Ni4BGe [P4/mmm] by PET-OMat-S (machine-learned potential) -> GH 43.41 GPa, E_VRH 120.6 GPa, elastic stiffness constant C11 217.8 GPa, elastic stiffness constant C12 180.5 GPa, elastic stiffness constant C13 149.0 GPa, elastic stiffness constant C33 233.6 GPa
NbWCo4 [F-43m, no. 216] by MACE-MPA-0 (machine-learned potential) -> GH 85.70 GPa, E_VRH 229.6 GPa, elastic stiffness constant C11 345.2 GPa, elastic stiffness constant C12 185.7 GPa, elastic stiffness constant C44 89.88 GPa, Poisson's ratio (Hill) 0.340
La4PtO8 [Cmmm, no. 65], pressurized to 6 GPa by MS1 -> calculated electronic band gap 2.08 eV
AgCuIn [P-6m2, no. 187] by r²SCAN -> N(E) within ~0.4 eV of EF 0.227 states/eV per atom
C15H10O2 [P-1, no. 2], pressurized to 3 GPa by r2SCAN0 -> calculated electronic band gap 2.89 eV
La4OsRhFe2Si8 [Cm, no. 8] by PET-OMat-S (machine-learned potential) -> mean atomic volume 18.6 Å3/atom
Ag3Ge [P6_3/mmc, no. 194] by r²SCAN -> formation energy 0.13 eV atom⁻¹
Ba2Mg2As2O [I4/mmm, no. 139] by MACE-MPA-0 (machine-learned potential) -> bulk modulus K 34 GPa